DFT results

Calculations on ordered Hf0.75Zr0.25 (R3m) with r2SCAN meta-GGA yield a shear modulus G of 48 GPa and a Young's modulus (Y) of 126 GPa.
Calculations on TlRh2Mg (P4/mmm) with r2SCAN meta-GGA yield a volumetric mass density of 11.16 g/cm³, a cohesive energy (E_coh) of 3.92 eV atom⁻¹ and a total DOS at the Fermi energy of 0.35 per eV per atom.